DFT results

trigonal Al8PbIn3 (space group P-3m1, no. 164) was studied in MACE-MPA-0 (machine-learned potential) (remark: doubtful: it relaxed to a cell whose proportions differ from the given one's by over 8%), where its heat of formation equals 0.2 eV/atom.
1T-TaSe2 was studied in r²SCAN (remark: doubtful: it includes the strain energy of another functional's geometry), where its heat of formation equals -0.9 eV/atom.
Within r²SCAN, KCrSbAsS7 (space group P1) (remark: doubtful: it includes the strain energy of another functional's geometry) is found to have a heat of formation of -0.5 eV/atom.
Within GGA-PBEsol, tetragonal LaSiGeTaO8 (space group I-4m2, no. 119) is found to have a heat of formation of -2.6 eV/atom.
Within SevenNet-0 (machine-learned potential), monoclinic Sn2Ge3Se2Te3 (space group Cm, no. 8) is found to have a heat of formation of -0.2 eV/atom.
Within GGA-PBE, an isolated sheet of Sn3ZrSe8 is found to have a heat of formation of -0.5 eV/atom.
Within rVV10, orthorhombic SnTiSe4 (space group Pmn21, no. 31) is found to have a heat of formation of -0.6 eV/atom.
An isolated sheet of rhombohedral ZnPbSeTe (space group R3m, no. 160) (1L) was studied in PET-MAD-S 1.6+D3(BJ) (machine-learned potential), where its heat of formation equals -0.3 eV/atom.
orthorhombic Sn3MgO4 (space group Pmm2, no. 25) was studied in PBE+D2 (remark: doubtful: it includes the strain energy of another functional's geometry), where its heat of formation equals -1.6 eV/atom.
Within r²SCAN, trigonal TiSi3C4 (space group P3m1, no. 156) is found to have a heat of formation of -0.3 eV/atom.
Within MACE-MPA-0+D3(BJ) (machine-learned potential), monoclinic AlGaYN3 (space group Cm, no. 8) is found to have a heat of formation of -1.3 eV/atom.
Within LDA, monoclinic Na2KN9 (space group C2/m, no. 12) (remark: doubtful: it includes the strain energy of another functional's geometry) is found to have a heat of formation of -0.3 eV/atom.
Measurements on SnSe (Pnma) find a formation enthalpy of -86.4 kJ/mol. orthorhombic SnSe (space group Pnma, no. 62) was studied in MS2 (remark: doubtful: it includes the strain energy of another functional's geometry), where its heat of formation equals -0.4 eV/atom.
Ti3NbN4 (space group R-3m) was studied in WC (remark: doubtful: it includes the strain energy of another functional's geometry), where its heat of formation equals -2.0 eV/atom.
Within GGA-PBE, trigonal In2AsSb (space group P3m1, no. 156) is found to have a heat of formation of -0.2 eV/atom.
monoclinic Mo3TaS5Se3 (space group Pm, no. 6) was studied in PBE+D3(BJ), where its heat of formation equals -0.9 eV/atom.
As measured, CuCl (F-43m) has a formation enthalpy of -134.7 kJ/mol (zincblende, 298 K). Within SCAN, nantokite (CuCl) (remark: doubtful: it includes the strain energy of another functional's geometry) is found to have a heat of formation of -0.5 eV/atom.
Within r²SCAN, tetragonal SnHfO4 (space group I41/a, no. 88) is found to have a heat of formation of -2.7 eV/atom.
Measurements on Al2SiO5 (sillimanite, Pnma) find a formation enthalpy of -2573.6 kJ/mol (298.15 K). orthorhombic Al2SiO5 (space group Cmcm, no. 63) was studied in MACE-MPA-0 (machine-learned potential), where its heat of formation equals -3.0 eV/atom.
orthorhombic InAlSrS4 (space group Ama2, no. 40) was studied in PBE+D3(BJ) (remark: doubtful: it includes the strain energy of another functional's geometry), where its heat of formation equals -1.4 eV/atom.
orthorhombic SnSiO4 (space group Cmmm, no. 65) was studied in MACE-MPA-0 (machine-learned potential), where its heat of formation equals -2.2 eV/atom.
Sb3AlGa2P2As4 (space group Cm) was studied in r²SCAN (remark: doubtful: it includes the strain energy of another functional's geometry), where its heat of formation equals -0.1 eV/atom.
Ta2WMoN4 (space group Cm) was studied in r²SCAN (remark: doubtful: it includes the strain energy of another functional's geometry), where its heat of formation equals -0.5 eV/atom.
hexagonal Au5Ba (space group P6/mmm, no. 191) was studied in LDA, where its heat of formation equals -0.2 eV/atom.
trigonal MnCdTe2 (space group P-3m1, no. 164) was studied in MACE-MPA-0 (machine-learned potential) (remark: not the ground state), where its heat of formation equals -0.2 eV/atom.
ZrGeO4 (space group I41/a) was studied in rSCAN (remark: doubtful: it includes the strain energy of another functional's geometry), where its heat of formation equals -2.8 eV/atom.
Within SevenNet-0 (machine-learned potential), tetragonal CuCd3Th8 (space group P422, no. 89) is found to have a heat of formation of -0.1 eV/atom.
orthorhombic Ti3CN2 (space group Immm, no. 71) was studied in MACE-MPA-0 (machine-learned potential), where its heat of formation equals -1.5 eV/atom.
Within r²SCAN, monoclinic Ag2As2S3Se3 (space group Cm, no. 8) (remark: doubtful: it includes the strain energy of another functional's geometry) is found to have a heat of formation of 0.0 eV/atom.
tetragonal FeRuV2 (space group P4/mmm, no. 123) was studied in GGA-PBE (remark: doubtful: it includes the strain energy of another functional's geometry), where its heat of formation equals -0.2 eV/atom.
Within LDA, monoclinic SnGe2N4 (space group P21/m, no. 11) is found to have a heat of formation of -0.3 eV/atom.
Within GGA-PBE, orthorhombic MoTiSi4 (space group F222, no. 22) is found to have a heat of formation of -0.5 eV/atom.